1. TaSiC<sub>2</sub> in R3m: PBEsol E<sub>form</sub> 0.11 eV atom⁻¹
2. NbSbF in R3m, (11-20) slab, 4.6-Å-thick slab: PBE γ<sub>surf</sub> 0.41 J m-2
3. PbCl2-type ThS<sub>2</sub>, (001) slab, 12.8-Å-thick slab: rSCAN (remark: doubtful: it includes the strain energy of another functional's geometry) γ<sub>surf</sub> 0.66 J m-2
4. TiGeO<sub>4</sub> in P2<sub>1</sub>/c, (001) slab, 9.8-Å-thick slab: PBEsol ionization potential (IP) 6.83 eV
5. t-HfO<sub>2</sub>, fluorine-on-oxygen substitution, 1/16 substitution: LDA (remark: doubtful: it includes the strain energy of another functional's geometry) substitution energy E<sub>sub</sub> 2.22 eV
6. CaIn<sub>2</sub>P<sub>2</sub> in P6<sub>3</sub>/mmc, (11-20) slab, 8.0-Å-thick slab: PW91 (remark: doubtful: it includes the strain energy of another functional's geometry) γ<sub>surf</sub> 0.77 J m-2
7. CdScInSe<sub>4</sub> in P222: LDA VRH shear modulus G 13.08 GPa, isotropic Young's modulus in the Voigt–Reuss–Hill (VRH) scheme 35.19 GPa, max. Γ phonon freq. (computed cell) 296.2 cm⁻¹, alloy formation enthalpy from the P-42m parent compounds CdIn<sub>2</sub>Se<sub>4</sub> and CdSc<sub>2</sub>Se<sub>4</sub> 17.09 meV/atom, Poisson's ratio (Voigt–Reuss–Hill average) 0.346, polycrystalline longitudinal sound velocity 3.289 km s⁻¹
8. GaAlNAs in R3m: PBE lattice parameter along the a axis 3.549 Å, lattice constant c 18.25 Å, crystallographic density D<sub>x</sub> 4.646 g/cm^3, mean distance to the closest neighbouring atom 2.110 Å, minimum distance between any two atoms 1.997 Å